Calculated properties

With r²SCAN, we obtain for the (010) As3 Co1 Mn3 surface (Pnma, orthorhombic) a surface energy of 0.90 J/m². With r²SCAN, we obtain for the (117) Al1 Nb4 surface (Fmmm, orthorhombic) a surface energy of 2.28 J/m². With r²SCAN, we obtain for the (103) Ca1 Co2 La2 O8 Th1 surface (P4/mmm, tetragonal) a surface energy of 0.95 J/m². With r²SCAN, we obtain for the (01-12) Ba1 Mg1 O2 surface (P3121, trigonal) a surface energy of 1.08 J/m². Calculations on the (1-21) surface of ScAlGe3O9 (P-1) with r²SCAN yield a surface energy of 1.30 J/m². Calculations on the (010) Cd1 Cs30 Ge32 surface (P2, monoclinic) with r²SCAN (remark: may be polar) yield a surface energy of 0.23 J/m². With r²SCAN, we obtain for the (201) Ba8 Hf3 O24 Sb4 surface (Cmmm, orthorhombic) a surface energy of 1.21 J/m². Calculations on the (331) Ge1 Hf1 Ni1 surface (F-43m, cubic) (spin polarisation off) with r2SCAN+rVV10 (remark: may be polar) yield a surface energy of 2.67 J/m². With r2SCAN+rVV10, we obtain for the (11-2) Hg2 In3 S12 Sc1 Sn2 surface (C2/m, monoclinic) a surface energy of 0.50 J/m². With r²SCAN, we obtain for the (112) Cu2 Ni1 Si1 surface (I-4m2, tetragonal) (spin polarisation off) a surface energy of 1.43 J/m². With r2SCAN+rVV10, we obtain for the (100) Ba3 Ga1 N3 surface (P21/c, monoclinic) a surface energy of 0.47 J/m². Calculations on the (12-2) Cd1 Na3 O5 Sb1 surface (P-1, triclinic) with r²SCAN yield a surface energy of 0.73 J/m². With r²SCAN, we obtain for the (001) surface of Hf2SnSi (Pmma) a surface energy of 0.58 J/m². Calculations on the (116) Ga1 Ge7 Nb1 Ti3 surface (Imm2, orthorhombic) with r²SCAN yield a surface energy of 1.20 J/m². Calculations on the (110) Mn2 Ru3 Si1 surface (Immm, orthorhombic) with r²SCAN yield a surface energy of 2.67 J/m². Calculations on the (111) Be4 Ge19 Sr4 surface (I-43m, cubic) with r²SCAN (remark: may be polar) yield a surface energy of 0.96 J/m². With r²SCAN, we obtain for the (001) surface of Gd13Bi3O24 (Pm) a surface energy of 0.66 J/m². With r²SCAN, we obtain for the (112) Ge1 Ni1 Ti1 surface (Pnma, orthorhombic) (spin polarisation off) a surface energy of 2.04 J/m². Calculations on the (112) Au1 Hg1 I1 Te1 surface (Pmma, orthorhombic) with r2SCAN+rVV10 (remark: perhaps lowered by a distortion) yield a surface energy of 0.26 J/m². Calculations on the (0001) Ca1 Ge4 surface (P-3m1, trigonal) with r²SCAN yield a surface energy of 0.93 J/m². With r²SCAN, we obtain for the (100) O4 Sr3 Yb1 surface (Pm-3m, cubic) a surface energy of 0.55 J/m². With r²SCAN, we obtain for the (011) Ge3 O13 Ta2 Zn2 surface (P-1, triclinic) (remark: perhaps lowered by a distortion) a surface energy of 0.96 J/m². Calculations on the (110) Cu9 O24 Ta8 surface (C2/m, monoclinic) with r²SCAN yield a surface energy of 0.73 J/m². With r²SCAN, we obtain for the (101) Nb4 O5 surface (P42/nmc, tetragonal) a surface energy of 1.81 J/m². Calculations on the (100) surface plane of BeAl2O4 (beryllium aluminate) (Fd-3m, cubic) with r²SCAN yield a surface energy of 1.69 J/m². With r²SCAN, we obtain for the (01-1) surface of Mn4Fe3Ga2 (P-1) a surface energy of 1.73 J/m². With r²SCAN, we obtain for the (100) surface of HfAl2 (Cmmm) a surface energy of 1.69 J/m². With r²SCAN, we obtain for the (10-11) B1 In1 Pd8 surface (P3m1, trigonal) a surface energy of 1.46 J/m². With r²SCAN, we obtain for the (11-22) AlB2-type yttrium diboride surface a surface energy of 1.99 J/m². Calculations on the (112) B2 P1 Re1 W4 surface (I4/mcm, tetragonal) with r²SCAN yield a surface energy of 2.35 J/m². With r2SCAN+rVV10, we obtain for the (201) Cd7 Cu1 Gd1 Se8 Te8 Zn7 surface (Cm, monoclinic) a surface energy of 0.52 J/m². Calculations on the (11-20) surface plane of PbHfO3 (lead hafnate) (R3c, rhombohedral) with r²SCAN yield a surface energy of 1.28 J/m².